Calculated properties

Calculations on cubic RuSi [Pm-3m] (sheared along [-1-11] on (112), cell otherwise free to relax) with DFT (r2SCAN) (remark: past the first instability in r2SCAN) yield an elastic strain energy per atom at a shear strain of 17.5% of 157.8 meV per atom, an elastic strain energy per atom at a shear strain of 21% of 211.5 meV per atom, an elastic strain energy per atom at a shear strain of 24.5% of 264.1 meV per atom and an elastic strain energy per atom at a shear strain of 28% of 314.6 meV per atom. Calculations on hexagonal InN [P63mc] (wurtzite-type, sheared along [-12-10] on (10-10) with the remaining stresses relaxed to zero) with DFT (r2SCAN) yield an elastic strain energy per atom at a shear strain of 21% of 106.8 meV per atom, an elastic strain energy per atom at a shear strain of 24.5% of 138.1 meV per atom, an elastic strain energy per atom at a shear strain of 26.2% of 153.8 meV per atom and an elastic strain energy per atom at a shear strain of 28% of 169.1 meV per atom. Calculations on tetragonal Ru2Al3 [I4/mmm] (Os2Al3 prototype, fully relaxed shear in the (010)[100] slip system) with DFT (r2SCAN) yield an elastic strain energy per atom at a shear strain of 1.4% of 1.1 meV per atom, an elastic strain energy per atom at a shear strain of 3.5% of 7.1 meV per atom, an elastic strain energy per atom at a shear strain of 7% of 28.2 meV per atom, an elastic strain energy per atom at a shear strain of 10.5% of 62.5 meV per atom, an elastic strain energy per atom at a shear strain of 14% of 108.5 meV per atom and an elastic strain energy per atom at a shear strain of 17.5% of 164.6 meV per atom. With DFT (r2SCAN), we obtain for hexagonal Ti2AlN [P63/mmc] (MAX phase, shear system (10-10)[-12-10], all other stress components held at zero) an elastic strain energy per atom at a shear strain of 1.4% of 1.1 meV per atom, an elastic strain energy per atom at a shear strain of 3.5% of 6.6 meV per atom, an elastic strain energy per atom at a shear strain of 7% of 26.0 meV per atom, an elastic strain energy per atom at a shear strain of 10.5% of 57.1 meV per atom, an elastic strain energy per atom at a shear strain of 14% of 98.4 meV per atom and an elastic strain energy per atom at a shear strain of 17.5% of 148.8 meV per atom. With DFT (r2SCAN), we obtain for rhombohedral GeTe [R3m] (polar rhombohedral, shear system (01-1-1)[10-11], other five stress components relaxed) (remark: past the peak, where the crystal may have given way) an elastic strain energy per atom at a shear strain of 4.4% of 3.9 meV per atom. With DFT (r2SCAN), we obtain for cubic Al3Sc [Pm-3m] (L1₂, (110) plane, [001] shear direction, other stresses zero) an elastic strain energy per atom at a shear strain of 1.4% of 0.9 meV per atom, an elastic strain energy per atom at a shear strain of 3.5% of 5.6 meV per atom, an elastic strain energy per atom at a shear strain of 7% of 21.7 meV per atom, an elastic strain energy per atom at a shear strain of 10.5% of 47.5 meV per atom, an elastic strain energy per atom at a shear strain of 14% of 82.8 meV per atom and an elastic strain energy per atom at a shear strain of 17.5% of 126.3 meV per atom.